## alpha-quartz silica (#154), complex of the H interstitial and a substitutional C impurity at the Si site, charge 0, spin 1/2, about C1 symmetry, nucleus: O with 1 C at 1.37 Å and 1 Si at 1.65 Å, 1.37 Å from the atom with the most spin
HSE06 hybrid DFT results
remark: this charge is never the stable one
smallest-magnitude principal value of the ¹⁷O hyperfine tensor: 5.85 MHz
¹⁷O HFC principal value Aii (second largest in magnitude): 6.76 MHz
oxygen-17 hyperfine interaction tensor eigenvalue farthest from zero: -43.8 MHz
core correction A1c to the ¹⁷O Fermi-contact hyperfine coupling: 11.9 MHz

## α-Al2O3 (R-3c), Sb on Al's site, charge -3, spin 1/2, about C1 symmetry, nucleus: O with 4 Al at 1.82 to 2.00 Å, 3.0 Å from the atom with the most spin
HSE06 hybrid DFT results
remark: this charge is never the stable one
smallest-magnitude principal value of the ¹⁷O hyperfine tensor: -90.7 MHz
¹⁷O HFC principal value Aii (second largest in magnitude): -90.7 MHz
oxygen-17 hyperfine interaction tensor eigenvalue farthest from zero: -113 MHz
core correction A1c to the ¹⁷O Fermi-contact hyperfine coupling: 4.22 MHz